* Fd-3m Si(110) on P63mc AlN(11-20): r2SCAN+rVV10 with HSE06 band edges E_v(Si) - E_v(AlN) 2.91 eV, E_c(Si) - E_c(AlN) -1.62 eV; vs experiment: the interface of Si with AlN: valence band offset = 2.8 eV (in size, film, XPS), conduction band offset = 2.3 eV (AlN's edge is the higher, film, evaluated from XPS band alignment)
* P4/nmm LaCuOS(001) on P4/nmm BaZrN2(001), fit 2: r2SCAN+rVV10 with HSE06 band edges E_v(LaCuOS) - E_v(BaZrN2) -0.235 eV, E_c(LaCuOS) - E_c(BaZrN2) 0.638 eV